- Cs<sub>3</sub>Cu<sub>2</sub>AuZr<sub>3</sub>N<sub>6</sub> (No. 21): MACE-MPA-0 (machine-learned potential) (remark: doubtful: the cell and its end members may not have kept one structure) ΔE<sub>mix</sub> vs. P-4m2 CsCuZrN<sub>2</sub> and P-4m2 CsAuZrN<sub>2</sub> -9.001 meV/atom
- Cs<sub>3</sub>CuAu<sub>2</sub>Zr<sub>3</sub>N<sub>6</sub> (No. 21): MACE-MPA-0 (machine-learned potential) (remark: doubtful: the cell and its end members may not have kept one structure) ΔE<sub>mix</sub> vs. P-4m2 CsCuZrN<sub>2</sub> and P-4m2 CsAuZrN<sub>2</sub> -9.707 meV/atom